{"compound": "Cs2 F6 Hg1 Na1", "space_group": "Fm-3m, #225", "system": "under 4 GPa pressure", "method": "hybrid DFT (HSE06)", "remark": "doubtful: a missing or small moment may come from starting with too little spin, or none", "calculated band-gap energy [eV]": 0.0}
{"compound": "Hf1 O6 Sc2 Zn1", "space_group": "R-3, #148", "method": "GW (G₀W₀@PBEsol)", "calculated band-gap energy [eV]": 6.3}
{"compound": "Ga1 In1 Sb1", "space_group": "P63/mmc, #194", "method": "hybrid DFT (HSE06)", "calculated band-gap energy [eV]": 0.0}
{"compound": "Ba2SeH2", "space_group": "I4/mmm", "system": "-1% biaxial strain in the (100) plane", "method": "DFT (r2SCAN)", "calculated band-gap energy [eV]": 2.5}
{"compound": "Si3 Sn5", "space_group": "P-43m, #215", "method": "evGW@r2SCAN", "calculated band-gap energy [eV]": 0.4}
{"compound": "CsKPdCl4", "space_group": "Pmmm", "system": "+3% biaxial strain in the (001) plane", "method": "hybrid DFT (HSE06)", "calculated band-gap energy [eV]": 3.3}
{"compound": "Cl3 In1 K1", "space_group": "R3, #146", "system": "+1% biaxial strain parallel to (0001)", "method": "DFT (PBEsol)", "calculated band-gap energy [eV]": 1.9}
{"compound": "Cs1 Sc1 Te2", "space_group": "R-3m, #166", "method": "hybrid DFT (HSE06)", "calculated band-gap energy [eV]": 1.6}
{"compound": "Al3 Rh1 Sn2 Zr3", "space_group": "P-62m, #189", "method": "PBEsol+SOC", "calculated band-gap energy [eV]": 0.0}
{"compound": "Hf1 Sc1 Zr2", "space_group": "P4/mmm, #123", "method": "HISS+SOC", "calculated band-gap energy [eV]": 0.0}
{"compound": "Cu2 In1 La1 O4", "space_group": "P-3m1, #164", "system": "in the LaYCu2O4 lattice", "method": "GW (G₀W₀@r2SCAN)", "calculated band-gap energy [eV]": 1.3}
{"compound": "Al1 Ir1 Mg1 Ti1", "space_group": "F-43m, #216", "system": "+2.4% biaxial strain parallel to (001), zero out-of-plane strain", "method": "r2SCAN0", "calculated band-gap energy [eV]": 2.3}